Calculated properties

According to DFT-PBEsol, Br$_{2}$ISc (space group Cmcm) has an E$_{form}$ of -1.69 eV per atom.
According to DFT-HSE06, La2Ga3C (space group Imm2) has a computed energy gap of 0.00 eV.
At the DFT-r2SCAN level, Sc3CuO6 (space group P-1) shows a Debye temperature from elastic constants of 653.5 K.
According to PBEsol+DMFT, BaN$_{2}$Ti (space group I-42d) (at a pressure of 10 GPa) has a largest persistent d-electron local moment in the paramagnet of 0.000 μ_B and a largest instantaneous d-shell magnetic moment of 1.382 μ_B.
According to r2SCAN+rVV10, SSeZr (space group C2/m) has a computed direct gap E$_{g}$,dir of 0.867 eV.
At the RS-DDH+SOC level, cubic F$_{6}$MgZr shows a computed direct gap E$_{g}$,dir of 12.59 eV.
According to DFT-HSE06, β-Ga2O3 (space group C2/m) (at 5 GPa) has a computed direct gap E$_{g}$,dir of 4.358 eV. Experiment gives Ga2O3 (β, C2/m) at ambient pressure a smallest direct gap of 4.9 eV (ARPES).
According to r2SCAN+D3(BJ), F$_{6}$GeLiRb (space group P312) has a CBM effective mass of 0.66 m_e.
At the HSEsol level, Zr3MoW2Si3 (space group Amm2) shows a mean density of states in a window of roughly ±0.2 eV centred on E$_{F}$ of 0.681 states/eV per atom.
According to AM05, CdO$_{6}$PbTe (space group P312) has a computed direct gap E$_{g}$,dir of 1.029 eV.
According to DFT-r2SCAN, SrCu2Sn2 (space group C2/m) (-1% uniaxial strain along [001]) has an average volume per atom of 22.3 Å³ per atom.
According to DFT-PBEsol, AsAu$_{4}$Ca$_{4}$P$_{3}$ (space group Fmm2) has an isotropic aggregate V$_{P}$ of 4.038 km s⁻¹, a transverse wave speed c$_{T}$ in a polycrystalline solid of 2.130 km s⁻¹ and a Debye temperature from elastic constants of 257.3 K.
At the DFT-r2SCAN level, Mo$_{5}$Nb$_{3}$ (space group P4/mmm) (lattice fixed to that of Ta$_{5}$Nb$_{3}$) shows a mean nearest-neighbour (NN) spacing of 2.829 angstrom and a Mo-site bond length averaged over the 8 nearest neighbours of 2.848 angstrom.
At the SevenNet-0 (machine-learned potential) level, Co$_{4}$ScTi (space group F-43m) (remark: without LO-TO splitting) shows a top zone-centre optical mode of 380 1/cm.
At the DFT-PBEsol level, BaCaNi (space group P2$_{1}$/m) (+2% [100] uniaxial strain) (remark: without LO-TO splitting) shows a top zone-centre optical mode of 179 1/cm.
According to PET-OMat-S (machine-learned potential), GaNTi$_{3}$ (space group P4/mbm) has an E$_{form}$ of -1.03 eV per atom.
According to PET-MAD-S 1.6 (machine-learned potential), MoV$_{2}$W (space group Fm-3m) has an E$_{form}$ of -0.12 eV per atom.
According to PET-MAD-S 1.6 (machine-learned potential), F$_{8}$Li$_{6}$Sr (space group R-3) (remark: without LO-TO splitting) has a top zone-centre optical mode of 558 1/cm.
According to GFN1-xTB (tight binding), Ga$_{6}$InP$_{7}$ (space group I-4m2) has a Hill shear modulus of 37.71 GPa, a Young's modulus E in the Hill approximation of 96.13 GPa, a C$_{11}$ of 127.0 GPa, a C$_{12}$ of 31.78 GPa, a C$_{13}$ of 53.73 GPa and a C$_{33}$ of 107.0 GPa.
According to r2SCANh, Cu$_{2}$F$_{6}$Ti (space group P-31m) has a computed energy gap of 1.57 eV.
At the DFT-r2SCAN level, AlGa$_{3}$Sb$_{4}$ (space group Pm) shows a computed energy gap of 0.46 eV.
At the DFT-r2SCAN level, Al$_{3}$Ga$_{2}$InSb$_{6}$ (space group P3m1) ((11-20) plane strained biaxially by -1%) shows a computed direct gap E$_{g}$,dir of 0.376 eV.
According to MS-B86bl, C$_{3}$HfNbTa (space group Imm2) has a computed energy gap of 0.00 eV.
According to DFT-HSE06, GaNb (space group Cmcm) has an average Fermi velocity of 4.736 10⁵ m/s.